orthorhombic Mn2IrO6 [Pnnm] / r2SCAN+U / electrons per atom (filled shells, Mn 3d): 4.8 / band centre from the Fermi level (filled shells, Mn 3d): -4.76 eV / electrons per atom (filled shells, Ir 5d): 6.5 / band centre from the Fermi level (filled shells, Ir 5d): -3.71 eV / electrons per atom (filled shells, O 2p): 4.9 / band centre from the Fermi level (filled shells, O 2p): -4.26 eV
TlCdBr2Cl [P4/mmm] / r2SCAN+rVV10 shifted to the HSE06 gap / refractive index at long wavelengths: 2.03 / electronic permittivity: 4.14 / refractive index at 589 nm: 2.11 / birefringence at long wavelengths: 0.014 / birefringence at 589 nm: 0.020 / onset of direct absorption at 1 per μm: 3.25 eV